Calculated properties

compound & space group & theory & result \\
\hline
Ti$_{2}$Pd$_{5}$ & C2/c & r²SCAN & field gradient Vzz (Ti) 0.71 ×10²¹ V/m²; field gradient's asymmetry (Ti) 0.90; quadrupole coupling size (Ti) 4.23 MHz; highest NQR line (Ti) 0.828 MHz \\
Nb$_{6}$PdPt & I4/mmm & r²SCAN & mean Bader charge (Nb) 0.45 e; mean Bader charge (Pd) -1.07 e; mean Bader charge (Pt) -1.65 e \\